Formula & Space group & Theory & Shear modulus [GPa] & Young's modulus [GPa] \\
\hline
SSc$_6$Se$_2$ & P$\bar{3}$1m & r²SCAN+rVV10 & 44 & 110 \\
CoPd2Te2 & Ibam & r²SCAN+rVV10 & 44 & 119 \\